First-principles data

* La6CoRhC8 (lanthanum cobalt rhodium carbide) [P-1, triclinic]: WC (remark: doubtful: it includes the strain energy of another functional's geometry) energy of mixing from La3CoC4 and La3RhC4 in the C2/m structure 3.422 meV/atom